First-principles data

When In3Al5P4As4 (space group P1) is calculated with HSE (remark: doubtful: it includes the strain energy of another functional's geometry), the energy of mixing from In2PAs and Al2PAs in the Cm structure is 15.15 meV/atom.

We ran B3LYP on InAl5P3As3 (space group Cm) (remark: doubtful: it includes the strain energy of another functional's geometry) and found that its energy of mixing from In2PAs and Al2PAs in the Cm structure is 10.72 meV/atom.